First-principles data

[r²SCAN on HSE06 geometries] gallium nitride, vacancy on the N sublattice next to a Mg dopant on a Ga site (VN–MgGa), charge +1, spin 1/2, about Cs symmetry, nucleus: Ga with 4 N at 1.93 to 1.98 Å, 3.06 Å from the atom with the most spin, mean of 2 alike, the higher in isotropic coupling's size of 2 such (remark: this charge is never the stable one; rough, as it's sensitive to the k-mesh; the isotropic part lacks core polarization; in a test radical the isotropic part was over 25% off the all-electron value): isotropic hf interaction constant a of ⁶⁹Ga = 27.6 MHz, axial hyperfine coupling constant b of ⁶⁹Ga (with A∥ = a + 2b) = 1.85 MHz